First-principles data

r2SCAN meta-GGA gives TaMnP (space group Pnma) a shear modulus μ of 126 GPa and an E of 312 GPa.